{"formula": "tetragonal La5PSb4", "sg": "I4/mmm", "xc": "rSCAN", "density of states within about 0.2 eV of the Fermi energy [states/eV per atom]": 0.075}
{"formula": "trigonal Pt2ZnSi2", "sg": "P-3m1", "case": "at 8 GPa", "xc": "PBEsol", "density of states within about 0.2 eV of the Fermi energy [states/eV per atom]": 0.301, "single-crystal elastic constant C11 [GPa]": -14.69, "single-crystal elastic constant C12 [GPa]": 481.2, "single-crystal elastic constant C13 [GPa]": 167.8, "single-crystal elastic constant C33 [GPa]": 191.9, "single-crystal elastic constant C44 [GPa]": 41.63}
{"formula": "corundum-type Ti2O3", "sg": "R-3c", "case": "-1.5% uniaxial strain along [1-100]", "xc": "GFN1-xTB (tight binding)", "density of states within about 0.2 eV of the Fermi energy [states/eV per atom]": 1.856, "strain energy [meV/atom]": 1.091, "applied uniaxial stress (σ > 0 for tension) [GPa]": -2.559}
{"formula": "MgMnRhPt", "sg": "F-43m", "xc": "HSE06", "density of states within about 0.2 eV of the Fermi energy [states/eV per atom]": 0.225, "spin polarization near EF [%]": -25.23, "G_VRH [GPa]": 75.85, "Young's modulus (Voigt–Reuss–Hill average) [GPa]": 194.0, "single-crystal elastic constant C11 [GPa]": 218.7, "single-crystal elastic constant C12 [GPa]": 110.2}
{"formula": "orthorhombic TiAl2", "sg": "Cmmm", "case": "shear strain of +2.25% between the [001] and [010] directions", "xc": "r2SCAN", "density of states within about 0.2 eV of the Fermi energy [states/eV per atom]": 0.405, "strain energy [meV/atom]": 2.692, "σ_shear [GPa]": 2.452}
{"formula": "cubic TiNi5", "sg": "F-43m", "xc": "r2SCAN", "density of states within about 0.2 eV of the Fermi energy [states/eV per atom]": 1.038}
{"formula": "MgLa2CoO6", "sg": "R-3", "case": "+1.6% uniaxial strain along [0001], other dimensions held", "xc": "PBEsol", "density of states within about 0.2 eV of the Fermi energy [states/eV per atom]": 0.560, "spin polarization near EF [%]": -99.93, "highest spin magnetic moment among all atomic sites [μ_B]": 0.737, "strain energy [meV/atom]": 2.538, "applied uniaxial stress (σ > 0 for tension) [GPa]": 4.505}
{"formula": "rhombohedral MgLa2CrO6", "sg": "R-3", "case": "+1.6% biaxial (0001) strain at constant perpendicular cell length", "xc": "r2SCAN", "density of states within about 0.2 eV of the Fermi energy [states/eV per atom]": 0.520, "spin polarization near EF [%]": 100, "highest spin magnetic moment among all atomic sites [μ_B]": 2.068, "strain energy [meV/atom]": 7.153, "half-trace of the in-plane stress tensor (compression negative) [GPa]": 6.201}